First-principles data

* As₃₈B₃₈GeSi in P1, triclinic: HSE06 formation energy -0.08 eV/atom